Calculated properties

formula  case  theory  spin-up minus spin-down electron count in the atom's Voronoi cell [electrons]  s-projected spin magnetization within the atom's PAW sphere [electrons]  p contribution to the site's PAW-sphere spin magnetisation [electrons]  d contribution to the site's PAW-sphere spin magnetisation [electrons]
wurtzite aluminum nitride  Al vacancy complexed with a Hf-on-Al substitution, charge 0, spin 1, about Cs symmetry, nucleus: Al with 4 N at 1.87 to 1.89 Å, 1.87 Å from the atom with the most spin, mean of 2 alike, the lower in isotropic coupling's size of 2 such  HSE06  0.001  -0.003  -0.005  0.004